We ran r2SCAN on Co<sub>2</sub>Cu<sub>2</sub>Al [I4/mmm] (remark: doubtful: it relaxed to a cell whose proportions differ from the given one's by over 8%) and found that its V/N is 11.7 Å^3/atom.
We ran SevenNet-0 (machine-learned potential) on TaTiNb<sub>4</sub>Si<sub>4</sub> [P4/m] ((001) biaxial strain, ε<sub>∥</sub> = +1%, ε<sub>⊥</sub> = 0) and found that its total energy per atom referenced to zero strain is 3.751 meV/atom and its average in-plane stress (σ<sub>xx</sub> + σ<sub>yy</sub>)/2 (tensile > 0) is 3.600 GPa.
We ran r2SCAN on NbMo<sub>2</sub> [Cmmm] (fixed WMo<sub>2</sub> cell) and found that its electron-phonon mass enhancement parameter λ is 0.276 and its mean free path l<sub>e</sub> of conduction electrons at 300 K is 17.83 nm.
When Sc<sub>3</sub>Ti<sub>3</sub>Ru<sub>2</sub>Al<sub>4</sub> [I4/mmm] (sheared by +6.75% between the [100] and [001] axes) is calculated with PET-MAD-S 1.6 (machine-learned potential), the total energy per atom referenced to zero strain is 19.78 meV/atom and the stress in shear is 5.705 GPa.
When CoPtCu<sub>2</sub> [C2/m] is calculated with EAM (force field), the V/N is 12.2 Å^3/atom.
We ran r2SCAN on BiScS<sub>3</sub> [P2<sub>1</sub>/m] and found that its density is 4.499 g/cc, its mean nearest-neighbour distance is 2.600 Å, its a is 6.456 Å, its cell length b is 3.825 Å, its cell parameter along the c axis is 10.55 Å and its mean distance d<sub>avg</sub> of the 6 nearest atoms from the Sc site is 2.596 Å.
We ran r2SCAN on Mg<sub>2</sub>CdO<sub>3</sub> [P-3m1] and found that its a is 3.080 Å, its cell parameter along the c axis is 7.702 Å, its density is 5.486 g/cc and its mean nearest-neighbour distance is 2.158 Å.
We ran r²SCAN+D3(BJ)-ATM on Y<sub>2</sub>SiMoO<sub>8</sub> [I-4] ((001) in-plane biaxial strain of +1.2%) (remark: without LO-TO splitting) and found that its highest phonon wavenumber at q = 0 (without LO–TO splitting) is 889 1/cm.